{"compound": "CuAu-I Ga0.5Al0.5As", "system": "point defect Nb_Ga, ordered phase of the alloy", "method": "DD-RSH-CAM", "distance from the Nb atom to its nearest neighbour, As (charge -1) [Å]": 2.53, "displacement of the Nb atom from the lattice site (charge -1) [Å]": 0.05}
{"compound": "InAl3As4", "space_group": "P-43m", "system": "Nb on In's site, an ordered alloy", "method": "HSE", "distance from the Nb atom to its nearest neighbour, As (charge +2) [Å]": 2.48, "displacement of the Nb atom from the lattice site (charge +2) [Å]": 0.03, "distance from the Nb atom to its nearest neighbour, As (charge +1) [Å]": 2.52, "displacement of the Nb atom from the lattice site (charge +1) [Å]": 0.02, "distance from the Nb atom to its nearest neighbour, As (charge 0) [Å]": 2.55, "displacement of the Nb atom from the lattice site (charge 0) [Å]": 0.01}